## tetragonal Rh<sub>5</sub>Cu(101) surface (space group P4/mmm, tetragonal), t<sub>film</sub> = 5.2 Å
r2SCAN results
work function: 4.8 eV

## orthorhombic Ag<sub>3</sub>GaAl<sub>2</sub>(010) surface (space group Pmmn, orthorhombic), t<sub>film</sub> = 13.1 Å
LDA results
work function: 4.3 eV

## tetragonal TaMo<sub>2</sub>(110) surface (space group P4/mmm, tetragonal), t<sub>film</sub> = 9.0 Å
PBEsol results
work function: 4.6 eV

## orthorhombic TaNiSi(100) surface (space group Pnma, orthorhombic), t<sub>film</sub> = 9.2 Å
r2SCAN results
work function: 4.9 eV

## MoRu<sub>2</sub>, (0001) film, approx. thickness 13 Å, Ni instead of the outermost Ru
vdW-DF3-opt1 results
work function: 4.5 eV

## HfTi<sub>2</sub>Al<sub>2</sub>, (100) film, thickness ≈ 7 Å, indices referred to the ordered cell
HSE12s results
work function: 3.9 eV

## tetragonal La<sub>3</sub>Si<sub>2</sub>C<sub>2</sub>(100) surface (space group I4/mmm, tetragonal), t<sub>film</sub> = 5.7 Å
r2SCAN results
work function: 3.2 eV

## Mn<sub>2</sub>As, (110) film, approx. thickness 8 Å, Co instead of the outermost Mn
optPBE-vdW results
remark: doubtful
work function: 4.9 eV